Computed values

1. NbTaB2 in No. 123: PBE calculated band gap 0.00 eV
2. NbMo3Se4Te4 in P3m1: PBE+D3(BJ) ΔE_f -0.50 eV atom⁻¹